Simulation summary

- orthorhombic AuPd₂Ti (Pmmn): r2SCAN interband imaginary permittivity ε″ at 3 eV 31, interband imaginary permittivity ε″ at 5 eV 6.4
- tetragonal ZnRh₅Sc₄ (P4/mmm): r2SCAN interband imaginary permittivity ε″ at 3 eV 8.8, interband imaginary permittivity ε″ at 5 eV 13
- Au5AlSn2 (C2/m): r2SCAN interband imaginary permittivity ε″ at 3 eV 8.4, interband imaginary permittivity ε″ at 5 eV 4.4
- hexagonal Al₃IrZr₂ (P6₃/mmc): r2SCAN interband imaginary permittivity ε″ at 0.5 eV 40, interband imaginary permittivity ε″ at 0.75 eV 29, interband imaginary permittivity ε″ at 1 eV 29, interband imaginary permittivity ε″ at 1.25 eV 24, interband imaginary permittivity ε″ at 1.5 eV 25, interband imaginary permittivity ε″ at 2 eV 20
- TaPdAl (I4mm): r2SCAN interband imaginary permittivity ε″ at 0.5 eV 3.5, interband imaginary permittivity ε″ at 0.75 eV 28, interband imaginary permittivity ε″ at 1 eV 30, interband imaginary permittivity ε″ at 1.25 eV 39, interband imaginary permittivity ε″ at 1.5 eV 31, interband imaginary permittivity ε″ at 2 eV 21
- orthorhombic In₂NiLa (Cmcm): r2SCAN interband imaginary permittivity ε″ at 3 eV 12, interband imaginary permittivity ε″ at 5 eV 7.1
- MgPd5In2 (I4/mmm): r2SCAN interband imaginary permittivity ε″ at 0.5 eV 55, interband imaginary permittivity ε″ at 0.75 eV 30, interband imaginary permittivity ε″ at 1 eV 22, interband imaginary permittivity ε″ at 1.25 eV 18, interband imaginary permittivity ε″ at 1.5 eV 16, interband imaginary permittivity ε″ at 2 eV 11
- monoclinic Pt₂RhW₂ (C2/m): r2SCAN interband imaginary permittivity ε″ at 0.5 eV 93, interband imaginary permittivity ε″ at 0.75 eV 76, interband imaginary permittivity ε″ at 1 eV 63, interband imaginary permittivity ε″ at 1.25 eV 41, interband imaginary permittivity ε″ at 1.5 eV 36, interband imaginary permittivity ε″ at 2 eV 27
- Zr4Zn3In (P4/mmm): r2SCAN interband imaginary permittivity ε″ at 3 eV 15, interband imaginary permittivity ε″ at 5 eV 7.2
- Sc2Ni2Zn (C2/c): r2SCAN interband imaginary permittivity ε″ at 3 eV 13, interband imaginary permittivity ε″ at 5 eV 7.5
- cubic HgDy (Pm-3m): r2SCAN interband imaginary permittivity ε″ at 0.5 eV 21, interband imaginary permittivity ε″ at 0.75 eV 14, interband imaginary permittivity ε″ at 1 eV 15, interband imaginary permittivity ε″ at 1.25 eV 19, interband imaginary permittivity ε″ at 1.5 eV 20, interband imaginary permittivity ε″ at 2 eV 16
- SrAg12 (I4/mmm): r2SCAN interband imaginary permittivity ε″ at 0.5 eV 97, interband imaginary permittivity ε″ at 0.75 eV 63, interband imaginary permittivity ε″ at 1 eV 38, interband imaginary permittivity ε″ at 1.25 eV 16, interband imaginary permittivity ε″ at 1.5 eV 9.6, interband imaginary permittivity ε″ at 2 eV 4.1
- orthorhombic AlZr₂Si (Pmmn): r2SCAN interband imaginary permittivity ε″ at 3 eV 13, interband imaginary permittivity ε″ at 5 eV 9.1
- cubic Sc₄SeS₃ (Pm-3m): r2SCAN interband imaginary permittivity ε″ at 3 eV 0.52, interband imaginary permittivity ε″ at 5 eV 5.1
- tetragonal BiLaCa₂N (P4/mmm): r2SCAN+rVV10 interband imaginary permittivity ε″ at 3 eV 8.6, interband imaginary permittivity ε″ at 5 eV 6.5
- trigonal AlInPt₄Sc₂ (P-3m1): r2SCAN interband imaginary permittivity ε″ at 3 eV 13, interband imaginary permittivity ε″ at 5 eV 6.8
- LiYCu2P2 (P-3m1): r2SCAN interband imaginary permittivity ε″ at 3 eV 13, interband imaginary permittivity ε″ at 5 eV 9.1
- monoclinic Pt₂SbS₆ (C2/m): r2SCAN+rVV10 interband imaginary permittivity ε″ at 0.5 eV 6.3, interband imaginary permittivity ε″ at 0.75 eV 5.5, interband imaginary permittivity ε″ at 1 eV 4.5, interband imaginary permittivity ε″ at 1.25 eV 2.5, interband imaginary permittivity ε″ at 1.5 eV 2.8, interband imaginary permittivity ε″ at 2 eV 5.7
- tetragonal SnIr₅Ca₂Si₂ (P4/mbm): r2SCAN interband imaginary permittivity ε″ at 0.5 eV 70, interband imaginary permittivity ε″ at 0.75 eV 63, interband imaginary permittivity ε″ at 1 eV 40, interband imaginary permittivity ε″ at 1.25 eV 24, interband imaginary permittivity ε″ at 1.5 eV 18, interband imaginary permittivity ε″ at 2 eV 17
- cubic Pd₂₀Er₃P₆ (Fm-3m): r2SCAN interband imaginary permittivity ε″ at 0.5 eV 46, interband imaginary permittivity ε″ at 0.75 eV 46, interband imaginary permittivity ε″ at 1 eV 42, interband imaginary permittivity ε″ at 1.25 eV 28, interband imaginary permittivity ε″ at 1.5 eV 24, interband imaginary permittivity ε″ at 2 eV 13
- V3RuIr2 (P4/mmm): r2SCAN interband imaginary permittivity ε″ at 3 eV 32, interband imaginary permittivity ε″ at 5 eV 11
- rhombohedral PdIr₂RuLa₆ (R3): r2SCAN interband imaginary permittivity ε″ at 0.5 eV 45, interband imaginary permittivity ε″ at 0.75 eV 33, interband imaginary permittivity ε″ at 1 eV 30, interband imaginary permittivity ε″ at 1.25 eV 27, interband imaginary permittivity ε″ at 1.5 eV 23, interband imaginary permittivity ε″ at 2 eV 17
- RbCuZrTe2S (Cmcm): r2SCAN+rVV10 interband imaginary permittivity ε″ at 0.5 eV 10, interband imaginary permittivity ε″ at 0.75 eV 6.9, interband imaginary permittivity ε″ at 1 eV 2.9, interband imaginary permittivity ε″ at 1.25 eV 3.5, interband imaginary permittivity ε″ at 1.5 eV 3.2, interband imaginary permittivity ε″ at 2 eV 7.4
- In2CrCl4 (I4/mmm): r2SCAN+U+rVV10 interband imaginary permittivity ε″ at 3 eV 1.0, interband imaginary permittivity ε″ at 5 eV 5.3
- rhombohedral HfP (R3m): r2SCAN interband imaginary permittivity ε″ at 0.5 eV 19, interband imaginary permittivity ε″ at 0.75 eV 42, interband imaginary permittivity ε″ at 1 eV 45, interband imaginary permittivity ε″ at 1.25 eV 32, interband imaginary permittivity ε″ at 1.5 eV 24, interband imaginary permittivity ε″ at 2 eV 21
- tetragonal Cu₅SeS₂ (I4/mmm): r2SCAN+rVV10 interband imaginary permittivity ε″ at 3 eV 12, interband imaginary permittivity ε″ at 5 eV 7.5
- Ba3Ag3In8 (Immm): r2SCAN interband imaginary permittivity ε″ at 0.5 eV 37, interband imaginary permittivity ε″ at 0.75 eV 44, interband imaginary permittivity ε″ at 1 eV 39, interband imaginary permittivity ε″ at 1.25 eV 33, interband imaginary permittivity ε″ at 1.5 eV 30, interband imaginary permittivity ε″ at 2 eV 22
- tetragonal RhNi₉Cr₂ (P4/mmm): r2SCAN interband imaginary permittivity ε″ at 3 eV 16, interband imaginary permittivity ε″ at 5 eV 5.6
- orthorhombic Al₃Pd₄Ba₂ (Cmce): r2SCAN interband imaginary permittivity ε″ at 0.5 eV 79, interband imaginary permittivity ε″ at 0.75 eV 46, interband imaginary permittivity ε″ at 1 eV 36, interband imaginary permittivity ε″ at 1.25 eV 26, interband imaginary permittivity ε″ at 1.5 eV 20, interband imaginary permittivity ε″ at 2 eV 12
- Ca3Pd2Al9 (Immm): r2SCAN interband imaginary permittivity ε″ at 3 eV 14, interband imaginary permittivity ε″ at 5 eV 5.5
- tetragonal Pt₂NiMg (I4/mmm): r2SCAN interband imaginary permittivity ε″ at 0.5 eV 44, interband imaginary permittivity ε″ at 0.75 eV 28, interband imaginary permittivity ε″ at 1 eV 32, interband imaginary permittivity ε″ at 1.25 eV 37, interband imaginary permittivity ε″ at 1.5 eV 27, interband imaginary permittivity ε″ at 2 eV 21
- tetragonal Bi₃Ca₇N₂ (I4/mmm): r2SCAN+rVV10 interband imaginary permittivity ε″ at 0.5 eV 13, interband imaginary permittivity ε″ at 0.75 eV 11, interband imaginary permittivity ε″ at 1 eV 6.3, interband imaginary permittivity ε″ at 1.25 eV 3.6, interband imaginary permittivity ε″ at 1.5 eV 1.2, interband imaginary permittivity ε″ at 2 eV 0.51